DFT results

According to HSE06 hybrid DFT, monoclinic lithium cobalt arsenate (space group P2<sub>1</sub>/c) has a formation energy from the elements of -1.65 eV atom⁻¹.
At the r2SCAN meta-GGA level, monoclinic RbCrO<sub>3</sub>F (space group Cc) shows a formation energy from the elements of -2.19 eV atom⁻¹.
According to r2SCAN meta-GGA, monoclinic KCu<sub>3</sub>Te<sub>2</sub> (space group C2/m) has a formation energy from the elements of -0.40 eV atom⁻¹.
According to r2SCAN+rVV10, Sr2(HSO4)2(SO4) (space group P-1) has a formation energy from the elements of -1.99 eV atom⁻¹.